First-principles data

Formula & Space group & Case & Theory & Average nearest-neighbor distance [Å] & Shortest Te nearest-neighbour distance [Å] & Longest center-to-vertex distance in the Te coordination polyhedron [Å] \\
\hline
Mo3Te8W & Imm2, #44 & shear strain of +3% between the [001] and [010] directions & rev-vdW-DF2 & 2.729 & 2.727 & 2.737 \\